Calculated properties

ZrNiGa (P-62m, no. 189), r2SCAN structure
functional: r²SCAN + Boltzmann transport with a constant mean free path
remark: not checked against measurements
transverse orbital magnetoresistance Δρ/ρ (averaged over three axes, with field times mean free path at 100 T nm): 0.56 %
transverse orbital magnetoresistance Δρ/ρ (averaged over three axes, with field times mean free path at 1000 T nm): 34 %
longitudinal orbital magnetoresistance Δρ/ρ (averaged over three axes, with field times mean free path at 100 T nm): 0.33 %
longitudinal orbital magnetoresistance Δρ/ρ (averaged over three axes, with field times mean free path at 1000 T nm): 19 %